RPBE//rev-vdW-DF2 run on the reaction N2H4* → NH2NH* + H* on Ir(111) precovered with 1.2 (EtCp) per nm², 1.61 nm² cell (remark: the clean surface's cell may differ in width) finished: transition-state destabilization relative to the clean surface, both energies referenced to the gas (positive = less stable) = 0.33 eV
r²SCAN+rVV10//rev-vdW-DF2 run on CH3CH2I(ads) → CH2CH2I(ads) + H(ads) on Ru(0001) at a CH2CHCHCH2 precoverage of 2.0 nm⁻², surface cell area 1.02 nm² (remark: the same calculation in rev-vdW-DF2 missed its lab check on clean surfaces' barriers; the saddle is mainly another motion than the bond's breaking; the clean surface's value is doubtful; further bonds break past the saddle; the top lies below the separated reactants or products) finished: transition-state destabilization relative to the clean surface, both energies referenced to the gas (positive = less stable) = 0.28 eV